Cr1 F5 S1 Zn1 [No. 1], neutral chromium-on-zinc antisite defect (3-fold site), 32-site supercell
functional: HSE06
calculated largest eigenvalue gap in the neighborhood of the Fermi level: 2.107 eV
calculated electronic gap between occupied and empty levels: 2.107 eV
total magnetic moment per cell: 14 μ_B
largest local magnetic moment (spin contribution): 2.705 μ_B

Ca3 O4 Sr1 [No. 221], barium at the strontium position, 1 out of 8
functional: DSH
calculated largest eigenvalue gap in the neighborhood of the Fermi level: 6.420 eV
calculated electronic gap between occupied and empty levels: 6.420 eV

Al6 As5 Ga2 Sb3 [No. 8]
functional: HSE06
calculated largest eigenvalue gap in the neighborhood of the Fermi level: 0.816 eV
calculated electronic gap between occupied and empty levels: 0.816 eV

γ-Ni₂SiO₄, rhenium at the silicon position, 1 out of 8
functional: DD-r2SCANH
remark: doubtful: the cells may be in different spin or electronic states, so their differences needn't come from the stated change
calculated largest eigenvalue gap in the neighborhood of the Fermi level: 2.315 eV
calculated electronic gap between occupied and empty levels: 0.000 eV